r2SCAN gives Fe2AsP3 [Pm] an elastic constant (C46) of -3.0 GPa.